DFT results

r²SCAN+rVV10 predicts that Mg3HgTe4 (P-43m) has a formation energy of -0.7 eV/atom.

r2SCAN predicts that Ra2Pd2AgTl (Cm) has a formation energy of -0.4 eV/atom.

r2SCAN predicts that TlCaI3 (C2/m) has a formation energy of -1.4 eV/atom.

r²SCAN+rVV10 gives InZrF7 (P2_1) a formation energy of -3.5 eV/atom.

r2SCAN predicts that Ti5Mn10Al27Pb5 (P4mm) has a formation energy of -0.3 eV/atom.

r2SCAN gives BaSrLaCu2O6 (I4mm) (no spin) a formation energy of -2.2 eV/atom.

r²SCAN+rVV10 predicts that MgGaIO6 (P312) has a formation energy of -1.4 eV/atom.

When CaAl2O4 (orthorhombic) is measured, the formation enthalpy is -3.444 eV/atom. r2SCAN gives CaAl2O4 (P2_1/m) a formation energy of -3.3 eV/atom.

PBE0 predicts that Ag2BeCl4 (Fd-3m) has a formation energy of -1.0 eV/atom.

r2SCAN predicts that TiNb7B8S8 (P3m1) has a formation energy of -1.0 eV/atom.

optB86b-vdW predicts that Lu2CI2 (R-3m) has a formation energy of -1.0 eV/atom.

r²SCAN+rVV10 predicts that BaCd2TeO6 (R3) has a formation energy of -1.7 eV/atom.

r2SCAN predicts that BaCo2GeSi (I4mm) has a formation energy of -0.4 eV/atom.

r²SCAN+rVV10 gives Ce3Ni2B2N3 (I4/mmm) a formation energy of -1.3 eV/atom.

r²SCAN+rVV10 gives TaRhTe2 (P3m1) a formation energy of -0.5 eV/atom.

r2SCAN gives SrRh2B2 (Fddd) a formation energy of -0.7 eV/atom.